Simulation summary

DFT (r2SCAN) gives the (11-20) AgCu6 surface (R-3, #148) (3.4 Å film) a surface energy of 1.60 J/m².

hybrid DFT (HSE06) predicts that the neutral In vacancy (VIn) (site 3 of 3) in a sheet of ordered In0.875Ga0.125Se (32-atom cell) (remark: doubtful) has a work function of 6.04 eV.

r2SCAN+D3(BJ)-ATM gives Ge substituting for Al (next to 6 Pt and 6 W) in WPtAl (I-4m2) (1 in 8) (remark: doubtful: it includes the strain energy of another functional's geometry) a substitution energy of 1.04 eV.

hybrid DFT (HSE06) gives the (100) Y2S2Se surface (Immm, #71) (12.0 Å film) an electron affinity of 2.95 eV.